Task: estimate the HSE06 on r²SCAN geometries result for an H atom (neighbours Ga at 1.61 Å (which has 3 O), Zn at 1.77 Å (3 O); nearest O at 2.62 and 2.76 Å) at an O vacancy holding one H (charge +1; as H on metal; the missing O was bonded to 2 Ga and 1 Zn; nearest metals Ga at 1.8 Å, Zn at 2.0 Å, Ga at 2.8 Å, In at 2.9 Å and In at 3.4 Å) in am-InGaZnO$_4$ (remark: such values missed their lab check, which had only other elements; a learned potential made the glass; includes a lasting rearrangement of the glass).
Answer: ²H quadrupole coupling C_Q (eQV_zz/h) 0.074 MHz and η (EFG) 0.35